Computed values

With DFT (r2SCAN), we obtain for TlAgHfS3 (P21/m) a principal EFG component Vzz at the Tl site of -7.17 ×10²¹ V/m², an asymmetry parameter of the electric field gradient at Tl of 0.42, a principal EFG component Vzz at the Ag site of -2.84 ×10²¹ V/m², an asymmetry parameter of the electric field gradient at Ag of 0.61, a principal EFG component Vzz at the Hf site of -9.34 ×10²¹ V/m² and an asymmetry parameter of the electric field gradient at Hf of 0.97.
With DFT (r2SCAN), we obtain for Al3Zn2La2 (C2/m) an interband ε2 at 3 eV of 14 and an interband ε2 at 5 eV of 8.3.
With DFT (r2SCAN), we obtain for GaZn (P4/mmm) a real part of the dielectric constant at a wavelength of 633 nm of -49 and an imaginary part of the dielectric function at 633 nm of 28.
With DFT (r2SCAN), we obtain for Zn3Cu2Pt (P-3m1) an interband ε2 at 0.5 eV of 106, an interband ε2 at 0.75 eV of 33, an interband ε2 at 1 eV of 14, an interband ε2 at 1.25 eV of 9.1, an interband ε2 at 1.5 eV of 6.2 and an interband ε2 at 2 eV of 2.9.
Calculations on MoNbTe4 (C2/m) with r²SCAN+rVV10 yield a minimum Mo–Te interatomic distance of 2.76 angstrom and a minimum Nb–Te interatomic distance of 2.78 angstrom.
Calculations on La7BCl12 (R-3) with r²SCAN+rVV10 yield a magnetic polarization J of 0.038 T and a P(EF) of 63 %.
With DFT (r2SCAN), we obtain for Mn2DySi2 (I4/mmm) a cell volume per atom of 15.7 Å³/atom.
Calculations on CrO(PO4) (P-1) with r²SCAN+U yield an elastic tensor component C45 of 13.8 GPa, an elastic tensor component C46 of 12.9 GPa and an elastic tensor component C56 of 11.7 GPa.